{"compound": "monoclinic arsenic trisulfide", "space_group": "C2/m", "system": "keeping the As2Se3 lattice", "method": "TASK", "calculated smallest direct gap [eV]": 1.220, "expt.": "unstrained As2S3 (phase not stated): smallest direct gap = 2.8 eV (single crystal, absorption)"}
{"compound": "trigonal HfN2Zr", "space_group": "P-3m1", "system": "P-3m1 site ordering, fraction of unlike pairs = 12%", "method": "revPBE", "calculated band gap [eV]": 0.00}
{"compound": "tetragonal Al2AsSb", "space_group": "P-4m2", "method": "PET-OMat-S (machine-learned potential)", "remark": "without LO-TO splitting", "top optical phonon [cm-1]": 348}
{"compound": "triclinic O5WZr", "space_group": "P1", "method": "GGA-PBE", "energy relative to the Amm2 order [meV/atom]": -34.08}
{"compound": "orthorhombic Ge3Si5", "space_group": "Cmm2", "system": "+1.6% [010] uniaxial strain, lateral dimensions fixed", "method": "MACE-MPA-0 (machine-learned potential)", "lowest optical phonon at the zone centre (negative if imaginary) [cm⁻¹]": 107.1}
{"compound": "RuCo2Ni2Si10", "space_group": "I4mm", "method": "SevenNet-0 (machine-learned potential)", "lowest optical phonon at the zone centre (negative if imaginary) [cm⁻¹]": 47.43}
{"compound": "trigonal Cu3OS5Zn3", "space_group": "P3m1", "method": "PBE+D3(BJ)", "density of states within about 0.4 eV of the Fermi level [states/eV per atom]": 0.227}
{"compound": "CrBr3", "system": "sheet, +1.5% biaxial strain in its plane", "method": "r2SCAN+rVV10", "ionization energy [eV]": 7.08}
{"compound": "rock-salt GeSe", "space_group": "Fm-3m", "method": "LDA", "longitudinal speed of sound in a polycrystal [km/s]": 4.856, "transverse speed of sound in a polycrystal [km/s]": 2.923, "elastic Debye temperature [K]": 344.2}
{"compound": "niobium diselenide", "system": "nanosheet", "method": "GGA-PBE", "work function [eV]": 5.53}
{"compound": "tetragonal HfO6Pb2Zr", "space_group": "P4/mmm", "method": "SevenNet-0 (machine-learned potential)", "remark": "without LO-TO splitting", "top optical phonon [cm-1]": 737}
{"compound": "trigonal Mg3S5SeZn3", "space_group": "P3m1", "system": "-2.25% [11-20] uniaxial strain", "method": "GGA-PBE", "mean electron mass [m_e]": 0.20}